TaW (Fd-3m)
functional: r²SCAN
mean atomic volume: 17 A^3/atom

MgO2Zn (Pmc2_1)
functional: r²SCAN
largest squared coupling factor of the longitudinal thickness mode: 14.2 %
d33,max: 15.5 pC/N
maximum longitudinal piezoelectric constant e33: 1.45 C/m²
largest thin-film transverse piezoelectric coefficient e31,f: 1.44 C/m²
g33,max: 156.4 mV m/N
maximum piezoelectric energy-harvesting FOM (e31,f)²/(ε_0ε_r): 26.1 GPa

BiBrSe (Pnma)
functional: r²SCAN+D4
magnetic moment per atom: 0.0 μ_B/atom

Ba3Ni2Ge2H3F (Imm2)
functional: r²SCAN
mean atomic volume: 20 A^3/atom

Co2CrRh3S8 (R-3m)
functional: HSE
computed VBM–CBM gap: 1.4 eV

LiCu3Re6Te3Se6S2 (R-3c)
functional: r²SCAN
mean atomic volume: 23 A^3/atom

FeLiO2 (R-3m), temperature: 300
functional: Boltzmann equation in PET-OMat, on a structure that the potential relaxed and DFT didn't
ratio of coherences' conductivity κC to total lattice thermal conductivity at 300 K (Boltzmann equation, machine-learned force field): 5.96 %
four-phonon scattering rate normalized to the total rate for heat-carrying phonons at 300 K (BTE with MLP force constants): 15.9 %
κ-weighted median phonon MFP (MLIP, BTE, 300 K): 10.9 nm
MLIP lattice thermal conductivity in the a direction at 300 K from the phonon BTE: 8.19 W/(m K)
BTE-calculated LTC along the b axis at 300 K using a machine-learning force field (MLFF): 8.19 W/(m K)
phonon thermal conductivity along the c axis at 300 K from the BTE with an ML potential: 3.64 W/(m K)

BCa2Pt6 (Fm-3m)
functional: r²SCAN
ρ(300 K) for 8 nm × 8 nm wire from r2SCAN: 34.4 μΩ·cm

BeF6Ge (R-3), (11-26) face
functional: r²SCAN
surface energy: 0.3 J/m^2

HfO11Ta2Zr2 (C2), temperature: 300
functional: Boltzmann equation in r²SCAN
average lattice thermal conductivity at 300 K from the Boltzmann transport equation with r2SCAN: 7.39 W/(m K)
lattice thermal conductivity along the least conductive direction at 300 K (r2SCAN): 2.19 W/(m K)
maximum-to-minimum directional phonon thermal conductivity ratio at 300 K from the r²SCAN functional: 4.6
r2SCAN average phonon linewidth-to-frequency ratio at 300 K: 2.3 %
off-diagonal share of the lattice thermal conductivity at 300 K from r2SCAN Boltzmann transport: 7.80 %

B2CTb (Pbam)
functional: r²SCAN
mean atomic volume: 11 A^3/atom

CoGeTe (Pbca), temperature: 600, bands: hse06, doping: 21
functional: Boltzmann transport at a constant relaxation time (r²SCAN's bands fitted to HSE06's, with spin-orbit coupling)
Seebeck coefficient at 600 K and an electron concentration of 10²¹ cm⁻³ in the constant relaxation time approximation: -107 μV K⁻¹
electron conductivity effective mass at n = 10²¹ cm⁻³ and 600 K: 1.11 m₀
electron complexity factor at 600 K and n = 10²¹ cm⁻³: 2.3
doping-optimized n-type power factor at 600 K for a 10 fs scattering time: 29.0 μW/(cm K²)
doping-optimised n-type power factor along the most favourable axis at 600 K for a 10 fs scattering time: 64.1 μW/(cm K²)
best-to-worst-axis S²σ ratio at 600 K, at the electron concentration that maximises the best-axis S²σ: 2.6

AlC2LiN4 (I-42d)
functional: B3LYP
ΔHf: -0.6 eV per atom

Al3AsS3 (Cm)
functional: r²SCAN
modulus of rigidity: 28 GPa
E: 70 GPa

AgBi8Cu7O8S6Se2 (Pm)
functional: Meep, on r²SCAN+rVV10 with the gap of HSE06
wire-grid polarizer extinction ratio at 248 nm: 58.0 dB
wire grid polarizer transmission (248 nm): 40 %

Au7Ga3InO14Rh3 (P6_3), temperature: 300, grain: 50
functional: r²SCAN
average lattice thermal conductivity κL at 300 K without isotope scattering (Boltzmann transport equation, r2SCAN): 13.50 W/(m K)
Γ_4ph/Γ_total of heat-carrying phonons at 300 K (r2SCAN, BTE): 12.1 %
mean free path above which phonons carry half of the heat at 300 K (Boltzmann transport, r²SCAN): 151.8 nm

LaNb6O12Sc (P-31m), gap: own, wavelength: 1550, thickness: 500
functional: r²SCAN with independent particles and r²SCANh's gap, where absorption reaches 1 per μm
photon energy at which the absorption coefficient reaches 1 μm⁻¹: 1.92 eV

RuSiTiZn (F-43m)
functional: r²SCAN
magnetic moment per atom: 0.0 μ_B/atom

PdZr3 (Cmcm)
functional: r²SCAN
mean atomic volume: 21 A^3/atom

N4W2Zr (Pbcn), (100) face
functional: r²SCAN
surface energy: 2.4 J/m^2

Os4SnTa2Zn (P4/mmm)
functional: HSE
magnetic moment per atom: 0.0 μ_B/atom

LaSrTlZn (P4/nmm)
functional: r²SCAN
computed VBM–CBM gap: 0.0 eV

LuBi3O6 (P21/c), wavelength: 193
functional: HSE06 with independent particles
linear absorption coefficient at a wavelength of 193 nm from HSE06 hybrid-functional bands: 89.22 per μm
independent-particle optical dielectric constant from the HSE06 band structure: 5.36
HSE06 Abbe number: 18.2

Fe3Y (R-3m)
functional: r²SCAN
ΔHf: 0.0 eV per atom

B2OSc2 (R-3m), (01-15) face
functional: r²SCAN
surface energy: 1.8 J/m^2

MoO3 (Pc)
functional: a switching path (energies and Berry phases in r²SCAN+U)
intrinsic coercive electric field Ec: 7.0 MV/cm

Cs3BaBi4O12 (Im-3m)
functional: r²SCAN+rVV10
ΔHf: -1.5 eV per atom

BiO4V (Pbcn)
functional: r²SCAN+U
computed VBM–CBM gap: 2.8 eV

PoSe3 (P2_1/m), (100) face
functional: r²SCAN+rVV10
remark: perhaps lowered by a distortion
surface energy: 0.2 J/m^2

Ca2GeSe3 (P-3m1), (10-12) face
functional: r²SCAN+rVV10
surface energy: 0.5 J/m^2

O19Pt6Sr4 (I23), wavelength: 633, thickness: 10
functional: GGA-PBEsol
b*: -9
chroma: 14
solar-weighted absorptance of a planar surface: 76 %
daylight transmittance at a film thickness of 10 nm: 76 %
photon-energy span of the hyperbolic band: 0.00 eV
ΔR between polarizations at 633 nm: 0 points

B4C4Li3 (P2/m)
functional: r²SCAN
modulus of rigidity: 85 GPa
E: 211 GPa